{"compound": "amorphous hydrogenated silicon with 10 at.% hydrogen content (simulated as H12Si108)", "system": "reaction Si-Si + HBr → Si-Br + H-Si of one molecule with one Si-Si bond, at one 2.35 Å bond picked as typical, with the attacked Si bonded to 4 Si, and the leaving Si to 4 Si at angles of 98°, 100° and 102° to the bond, in the product", "method": "r²SCAN+rVV10", "remark": "a learned potential made the glass; the molecule splits at another bond first", "separation between the attacked Si and the departing Si [Å]": 3.81, "separation between the Si under attack and the incoming molecule's Br [Å]": 2.30, "separation between the incoming molecule's Br and the transferred H [Å]": 4.37, "separation between the departing silicon and the hydrogen being transferred [Å]": 1.50}